{"formula": "triclinic Al3In4MgN12SbSnZn2", "sg": "P1", "xc": "G0W0 with spin-orbit coupling", "calculated band gap [eV]": 2.02}